{"formula": "In₃AlO₆", "sg": "R3, rhombohedral", "case": "-0.75% axial strain in the [11̄00] direction", "xc": "PBEsol", "lattice parameter a [Å]": 5.311, "lattice constant c [Å]": 14.10, "crystal density [g/cm³]": 6.727, "mean nearest-neighbour distance [Å]": 1.993, "shortest Al nearest-neighbour distance [Å]": 1.912, "first-shell Al bond distance (max.) [Å]": 1.984}